First-principles data

r2SCAN meta-GGA predicts that Rb2ZnHgF6 [Fm-3m] has a formation energy of -2.5 eV/atom.

DFT (PBEsol) predicts that GdSiO [C2/m] has a formation energy of -2.2 eV/atom.

r2SCAN meta-GGA gives Ta2PtNiCu2Al2 [P-4m2] a formation energy of -0.4 eV/atom.

SCAN predicts that W3CoNi4 intermetallic [P4/mmm] (remark: doubtful: it includes the strain energy of another functional's geometry) has a formation energy of 0.1 eV/atom.